free-standing (011) slab of monoclinic (P21/c) Hf0.5Zr0.5O2 with 8 cation layers, Hf planes alternating with Zr planes, HF coverage: 3 per 38 Å² cell on each face by r²SCAN+rVV10 (remark: not checked against measurements; sensitive to the arrangement of H) → ⟨d(OH–cation)⟩ for OH shared by 3 cations (higher-vacuum-level surface) 2.27 Å, ⟨q_Bader⟩ for OH coordinated by 3 cations on the higher-E_vac surface -0.68 e, average bond length of H2O bonded to 1 cation on the surface with the higher vacuum level 2.31 Å, mean q_Bader of H2O bound to 1 cation (face with higher E_vac) 0.05 e